Computed values

[HSE06 on r2SCAN geometries] low-density a-InGaZnO4 (ρ = 5.24 g/cm³), O atom (neighbours Zn at 1.95 Å (which has 4 O), Zn at 1.95 Å (4 O), In at 2.16 Å (5 O), In at 2.29 Å (4 O); 4.57 Å from the defect) at an O vacancy holding one H (charge 0; as H on metal; the missing O was bonded to 1 In, 1 Ga and 1 Zn; nearest metals Zn at 1.9 Å, In at 2.3 Å, Ga at 3.2 Å, In at 3.7 Å and In at 3.8 Å) (remark: not checked against measurements; a learned potential made the glass; it may ionize in a larger cell; this form is never the stable one in HSE06): isotropic ¹⁷O hyperfine coupling = -122 MHz, principal ¹⁷O hyperfine value (smallest in size) = -119 MHz, principal ¹⁷O hyperfine value (middle in size) = -122 MHz, principal ¹⁷O hyperfine value (largest in size) = -125 MHz